Calculated properties

We ran HSE06 (partly with r²SCAN force constants) + T-matrix and Boltzmann transport on the oxygen monovacancy (V_O) in m-ZrO2 (threefold O site, charge +2, no free-carrier scattering, averaged over directions) (remark: the same calculation in r2SCAN missed its lab check on dopants that give free carriers; the defect's scattering is probably a little low; the host's anharmonic force constants fit less well than usual; a lower structure may have been missed; this charge state may not be the stable one) and found that its phonon thermal conductivity at room temperature and a defect density of 1 × 10²¹ cm⁻³ is 5.07 W/mK.